| Crystal | Space group | Case | Method | Result |
|---|---|---|---|---|
| Pd11In5 | P2/m | - | r2SCAN | cell length a 5.654 Å; b-axis length 4.106 Å; c-axis lattice parameter 11.28 Å |
| GeSi3C3Sn | Pm, #6 | Sn-site As (As_Sn), 1 in every 4 substituted | r2SCAN | cell length a 5.789 Å; b-axis length 3.267 Å; c-axis lattice parameter 5.891 Å; avg. dopant–NN distance (4 neighbors) 2.313 Å; relative change in volume per atom -0.216 % |
| Zr4PtAg | P4/mmm, #123 | - | r2SCAN | cell length a 3.338 Å; c-axis lattice parameter 11.14 Å |
| Cu2HgSnTe4 | I-42m | I substituting for Te, 1 in 16 | r2SCAN | cell length a 6.282 Å; c-axis lattice parameter 12.45 Å; avg. dopant–NN distance (4 neighbors) 2.949 Å; relative change in volume per atom 1.427 % |
| SrAg8Ga4 | P-1, #2 | Ag-site In (In_Ag) (10-fold site), 1 in every 16 substituted | r2SCAN | cell length a 5.336 Å; b-axis length 7.210 Å; c-axis lattice parameter 7.210 Å; avg. dopant–NN distance (10 neighbors) 2.922 Å; relative change in volume per atom 1.471 % |
| Zn2Au10Ga9Sb9 | P31m, #157 | short dopant–dopant distance | r2SCAN | cell length a 7.589 Å; c-axis lattice parameter 13.20 Å; minimum Zn–Zn separation 2.720 Å |
| PdSi3P2 | P1, #1 | - | r2SCAN | cell length a 4.849 Å; b-axis length 5.545 Å; c-axis lattice parameter 8.099 Å; density ρ 4.066 g/cc; mean NN distance 2.289 Å; mean interatomic distance between silicon and its 4 nearest neighbouring atoms 2.339 Å |
| rhombohedral arsenic(III) telluride | - | As-site P (P_As), 1 in every 14 substituted | r2SCAN+D3(BJ) | cell length a 4.047 Å; c-axis lattice parameter 29.88 Å; avg. dopant–NN distance (6 neighbors) 2.926 Å; relative change in volume per atom 0.437 % |